First-principles data

When B substituting for C (site 4 of 6) in Sn3Si5C6Ge2 in P1 (1 in 12) is calculated with DFT-PBEsol, the average DOS within approximately ±0.4 eV of the Fermi level is 0.067 states/eV per atom.
We ran MACE-MPA-0 (machine-learned potential) on rhombohedral Ti₃MoC₄ in R-3m, No. 166 and found that its arithmetic mean of the Voigt and Reuss shear moduli is 200.1 GPa, its polycrystalline Young's modulus (Hill) is 489.6 GPa, its elastic modulus C11 is 557.8 GPa, its elastic modulus C12 is 162.1 GPa, its elastic modulus C13 is 179.5 GPa and its elastic modulus C33 is 499.7 GPa.
We ran DFT-PBEsol on cubic PtAg₃ in Pm-3m, No. 221 and found that its average DOS within approximately ±0.2 eV of the Fermi level is 0.343 states/eV per atom and its average v_F is 8.386 10⁵ m/s.
When tetragonal Ti₂Ru₃Ni₂Al₃ in P4mm, No. 99 is calculated with vdW-DF3-opt1, the average DOS within approximately ±0.4 eV of the Fermi level is 0.416 states/eV per atom.
When the (11-20) surface of LaFe in R-3m (7.9 Å film) is calculated with WC, the average DOS within approximately ±0.2 eV of the Fermi level is 1.112 states/eV per atom, the spin polarization around the Fermi energy is -3.87 % and the maximum site-projected spin moment is 1.493 μB.
When the (1 1 0) surface of tetragonal FePdAl₂ in P4/mmm, No. 123 (t_film = 8.3 Å) is calculated with DFT-r2SCAN, the total magnetic moment per atom is 0.37 Bohr magnetons per atom.
We ran PBEsol+SOC on rhombohedral RhMn₃Te₈ in R-3m, No. 166 and found that its average DOS within approximately ±0.4 eV of the Fermi level is 0.532 states/eV per atom, its maximum site-projected spin moment is 3.153 μB and its largest magnitude of the atomic orbital moment μ_L is 0.069 μB.
We ran DFT-HSE06 on TaSn2PtSe8 in P3m1 and found that its average DOS within approximately ±0.4 eV of the Fermi level is 0.156 states/eV per atom.